DFT results

When TiSi3C4 (Amm2) (+0.75% uniaxial strain along [010]) is calculated with r2SCAN meta-GGA, the strain energy is 0.593 meV atom⁻¹ and the σ_uniaxial (tensile > 0) is 2.367 GPa.
When the cesium rubidium telluride CsRbTe (P4/nmm) (-3% biaxial strain in the (001) plane) is calculated with r2SCAN meta-GGA, the strain energy is 6.156 meV atom⁻¹ and the mean in-plane stress σ∥ (positive = tensile) is -0.597 GPa.
We ran r2SCAN meta-GGA on ordered In0.8Ga0.2P0.4Sb0.6 (R3m) (+1% biaxial strain in the (0001) plane) and found that its strain energy is 2.047 meV atom⁻¹ and its mean in-plane stress σ∥ (positive = tensile) is 1.060 GPa.
We ran SevenNet-0 (machine-learned potential) on In3NAs2 (P3m1) (+3% uniaxial strain along [0001], other dimensions held) and found that its strain energy is 5.265 meV atom⁻¹ and its σ_uniaxial (tensile > 0) is 2.272 GPa.